Computed values

Crystal  Space group  System  Method  Remark  E_surf [J/m2]
rhombohedral Ba9Sc2Si6O24(01-15)  R-3  -  r2SCAN  perhaps lowered by a distortion  0.93
NaCl-type cadmium sulfide(100)  -  -  r2SCAN  -  0.37
rhombohedral Mg2Ni3Si(11-20)  R-3m  spin-restricted  r2SCAN  -  2.00
CaZn4Te5  P3m1  (01-11) surface  r²SCAN+rVV10  perhaps lowered by a distortion  0.38
spinel Y2MgTe4(100)  -  -  r2SCAN  -  0.48
tetragonal CaLa8Ir4(310)  I4/m  -  r2SCAN  -  0.59
orthorhombic Hf2ZrSb(010)  Cmcm  -  r2SCAN  -  1.25
tetragonal Cu7Au(113)  P4/mmm  -  r²SCAN+rVV10  -  1.85